Computed values

Q: What does r2SCAN+rVV10 with HSE06 band edges give for Oᵢ in 2H-tungsten disulfide (in the growth that favours it most) (remark: further charges may be stable)?
A: The charge-state 0 formation energy (EF at the VB maximum) is 2.05 eV.

Q: What does DFT-r2SCAN give for the (10-10) surface of Ti2PtAuAl2 [P-6m2] (ending in AuAl over 2 Ti)?
A: The work function φ is 4.95 eV.

Q: What does DFT-HSE06 give for the (001) surface plane of copper indium tin selenide CuInSnSe₄ [I4̄] (outermost layer 2 Se, subsurface CuIn, from the bulk band edges)?
A: The ionization energy is 5.92 eV.

Q: What does DFT-HSE06 give for the (101̄1) surface plane of calcium magnesium oxide Ca₂MgO₃ [P3̄m1] (outermost layer a half-occupied layer of O, subsurface Ca, O and Mg, from the bulk band edges)?
A: The CBM depth below vacuum is -0.19 eV.

Q: What does DFT-r2SCAN give for neutral V_La in intermetallic La₃Ga₄Al₇ [C2/m] (site 4i at 0.32 0 0.31, La-rich)?
A: The defect formation enthalpy ΔHf is 3.06 eV.

Task: estimate the DFT-HSE06 result for the indium oxyfluoride(001) surface [Fddd] (outermost layer a half-occupied layer of F, subsurface O, from the bulk band edges).
Answer: CBM depth below vacuum 6.21 eV

Task: estimate the DFT-r2SCAN result for P in dilute solid solution in tetragonal diplatinum silicide (remark: it replaces Si).
Answer: solution energy E_sol at solute saturation 0.61 eV and solute relaxation volume 0.1 Å³ per solute atom

Q: What does DFT-r2SCAN give for the (001) surface of Sr2CoZnN [P4/mmm] (ending in Sr2N over CoZn and, on the other side, ending in CoZn over Sr2N)?
A: The mean surface energy γ is 0.95 J/m^2 and the average isotropic surface stress (positive = tensile) is 1.2 N/m.

Task: estimate the HSE06 on a learned potential's paths result for V_Y migration in beta-yttrium pyrosilicate (ion charge: 3, path: the easiest).
Answer: migration barrier 1.41 eV

Q: What does DFT-r2SCAN give for migration of the Se_As–V_As pair in gallium arsenide (q = -2) (remark: this method missed its lab check)?
A: The ΔEm for three-dimensional migration is 3.15 eV.

Task: estimate the DFT-r2SCAN result for the (101̄0) surface plane of lanthanum indium iridium oxide LaInIrO₆ [P3̄1c] (outermost layer In (out of InIrO₂), subsurface 2 O, IrO₂ (out of InIrO₂), 2 O, 2 La, 2 O and InIrO₂).
Answer: filled surface-state position with respect to the VB maximum 0.12 eV, onset of empty surface states below the bulk CB edge 0.32 eV and mean tensile surface stress (τ11 + τ22)/2 0.1 N/m

Task: estimate the DD-RSH-CAM result for N_Se in ordered RbSbSe₁.₅S₀.₅ [P1] (site 1a at 0.8 0.63 0.46) (remark: further charges may be stable).
Answer: charge-state transition level (0/-) referenced to the VBM 1.14 eV and charge-state transition level (0/-) under the CBM 1.51 eV

Task: estimate the DFT-r2SCAN result for the (010) surface plane of indium aluminum phosphide InAl₂P₃ [Cc] (outermost layer InAlP, subsurface P).
Answer: computed surface bandgap Eg 1.62 eV

Task: estimate the DFT-HSE06 result for a nearest-neighbor Al_Zn–V_Zn pair in IGZO [P2/m] (an ordered alloy) (remark: the host may rearrange around Al_Zn–v_Zn(+2); a lower state of Al_Zn–v_Zn(+2) may be missing).
Answer: charge-state transition level (2+/-) referenced to the VBM 0.94 eV and charge-state transition level (2+/-) under the CBM 2.05 eV

Task: estimate the r2SCAN+rVV10 result for the ordered AlSb₀.₅As₀.₅(101) surface [I4̄2d] (outermost layer a half-occupied layer of Sb, subsurface Al).
Answer: mean surface energy γ 1.10 J/m^2, filled surface-state position with respect to the VB maximum 0.53 eV, onset of empty surface states below the bulk CB edge 0.59 eV and average isotropic surface stress (positive = tensile) 1.6 N/m

Task: estimate the DFT-HSE06 result for Mg vacancy in BaMg3TiN4 [Cm] (site 2a at 0.37 0 0.19) (remark: further charges may be stable).
Answer: charge-state transition level (4+/-) referenced to the VBM 0.96 eV, charge-state transition level (4+/-) under the CBM 2.37 eV, charge-state transition level (-/2-) referenced to the VBM 1.27 eV and charge-state transition level (-/2-) under the CBM 2.06 eV